{"compound": "AsS", "space_group": "No. 19", "system": "Cl_S (site 1 of 2), 1/16 substitution", "method": "optB88-vdW", "remark": "doubtful: it includes the strain energy of another functional's geometry", "substitution energy [eV]": -0.2}
{"compound": "Zr5InPb3", "space_group": "No. 193", "system": "Cd_In, 1/4 substitution", "method": "LDA", "remark": "doubtful: it includes the strain energy of another functional's geometry", "substitution energy [eV]": 0.4}
{"compound": "Mg6Pd2Cu", "space_group": "No. 164", "system": "Fe_Cu, 1/4 substitution", "method": "LDA", "remark": "doubtful: it includes the strain energy of another functional's geometry", "substitution energy [eV]": 1.5}
{"compound": "2H-NbSe2", "system": "As_Se, 1/16 substitution", "method": "r²SCAN+D3(BJ)", "substitution energy [eV]": 1.7}
{"compound": "SrCu2GeSe4", "space_group": "Ama2", "system": "Ga substituting for Ge, 1 in 4", "method": "GGA-PBEsol", "substitution energy [eV]": -0.5}
{"compound": "B1 HfN", "system": "Co_Hf, 1/16 substitution", "method": "r²SCAN-L", "remark": "doubtful: it includes the strain energy of another functional's geometry", "substitution energy [eV]": 4.3}
{"compound": "Nb2VAu2", "space_group": "I4/mmm", "system": "Mo substituting for V, 1 in 5", "method": "r²SCAN+rVV10", "substitution energy [eV]": -0.2}
{"compound": "D022 NbAl3", "space_group": "I4/mmm", "system": "Sb substituting for Al (site 1 of 2), 1 in 27", "method": "LDA", "remark": "doubtful: it includes the strain energy of another functional's geometry", "substitution energy [eV]": 2.0}